First-principles data

amorphous In-Ga mixed oxide with a molar In-to-Ga ratio of 2:1, In atom (bonded to 6 O; 3.80 Å from the defect) at interstitial H (charge -1; as a hydroxyl; nearest metals In at 2.1 Å, In at 2.4 Å, In at 2.4 Å, In at 2.7 Å and In at 2.8 Å) by DFT (r2SCAN) (remark: such values missed their lab check, which had only other elements; a learned potential made the glass; the structure isn't a minimum in HSE06; it may ionize in a larger cell; metals trap two of the electrons, and in HSE06 such forms are almost never as stable as charge +1) → ¹¹⁵In NQCC (C_Q) 350 MHz, EFG asymmetry parameter η 0.53
amorphous In-Zn mixed oxide with a molar In-to-Zn ratio of 2:1, In atom (bonded to 6 O; to 5 O without the defect; 3.46 Å from the defect) at an O vacancy (charge 0; the missing O was bonded to 1 In and 2 Zn; nearest metals Zn at 1.7 Å, In at 1.8 Å, Zn at 2.4 Å, In at 3.5 Å and In at 3.5 Å) by HSE06 on r2SCAN geometries (remark: such values missed their lab check, which had only other elements; a learned potential made the glass; includes a lasting rearrangement of the glass) → ¹¹⁵In NQCC (C_Q) -282 MHz
amorphous In-Zn mixed oxide with a molar In-to-Zn ratio of 5:1, In atom (bonded to 6 O; 2.80 Å from the defect) at interstitial H (charge -1; as a hydroxyl; nearest metals In at 2.6 Å, In at 2.8 Å, In at 2.8 Å, In at 2.8 Å and In at 2.8 Å) by HSE06 on r2SCAN geometries (remark: such values missed their lab check, which had only other elements; a learned potential made the glass; it may ionize in a larger cell; metals trap two of the electrons, and in HSE06 such forms are almost never as stable as charge +1; includes a lasting rearrangement of the glass) → ¹¹⁵In NQCC (C_Q) 241 MHz